Computed values

CeBa₂SbO₆ (No. 12) | r2SCAN+U | E_f: -2.97 eV/atom
Sc₄ZnN₃ (No. 194) | r2SCAN meta-GGA | E_f: -1.67 eV/atom
Y3Bi5O12 (I-43m) | r2SCAN meta-GGA | √⟨u²⟩ per Cartesian component for Y at 0 K: 0.038 Å | √⟨u²⟩ per Cartesian component for Bi at 0 K: 0.031 Å | √⟨u²⟩ per Cartesian component for O at 0 K: 0.060 Å
ZnK₂Te₂ (No. 72) | HSE06 hybrid DFT | high-frequency dielectric constant: 4.44 | n: 2.11 | refractive index anisotropy (Δn): 0.208 | optical reflectivity at photon energies below E_g: 0.127 | electronic part of the polarisability (α_el): 22.2 Å³ per formula unit